{"compound": "trigonal InSiO3", "space_group": "P-31m, no. 162", "method": "mBEEF", "remark": "doubtful: it includes the strain energy of another functional's geometry", "formation energy [eV per atom]": -2.38}
{"compound": "rhombohedral In3Te4", "space_group": "R-3m, no. 166", "system": "Cl on the Te site (ClTe) (3-fold site), 1-in-16 replacement", "method": "DFT (LDA)", "remark": "doubtful: it includes the strain energy of another functional's geometry", "substitution energy [eV]": -1.29}
{"compound": "fergusonite YTaO4", "space_group": "C2/c, no. 15", "system": "Sc on the Ta site (ScTa), 1-in-4 replacement", "method": "DFT (r2SCAN)", "net spin moment of the cell [μB]": 2, "largest spin moment on one atom [μB]": 0.623}
{"compound": "trigonal BaFeO6I", "space_group": "P312, no. 149", "method": "r²SCAN+rVV10", "remark": "not the ground state", "formation energy [eV per atom]": -1.57}